DFT results

## Ba2NiCu (11-20) surface (No. 160), 4.3 Å film
HSE results
mean density of states in a window of roughly ±0.2 eV centred on E_F: 0.791 states/eV per atom

## CaZnSn (No. 216)
HSE results
mean density of states in a window of roughly ±0.2 eV centred on E_F: 0.088 states/eV per atom

## EuIn2Ir4Ge4 (001) surface (No. 121), 8.7 Å film
HSE results
mean density of states in a window of roughly ±0.2 eV centred on E_F: 0.380 states/eV per atom
electron spin polarization in an energy window around E_F: 7.37 %
largest local spin magnetic moment μ_spin: 6.960 μB

## HfTi2CrC4 (010) surface (No. 12), 7.7 Å film
DFT-LDA results
mean density of states in a window of roughly ±0.2 eV centred on E_F: 0.458 states/eV per atom
electron spin polarization in an energy window around E_F: 26.54 %
largest local spin magnetic moment μ_spin: 1.191 μB